* HfSiY2 (space group P4/mbm, No. 127): r2SCAN meta-GGA V/N 25.6 Å^3/atom
* Cs4S5Te (space group P2_1/m, No. 11), start: HSE06: G0W0 from HSE06 minimum direct G0W0 band gap (HSE06 starting point) 3.69 eV, minimum direct gap minus fundamental gap (G0W0 on HSE06) 0.00 eV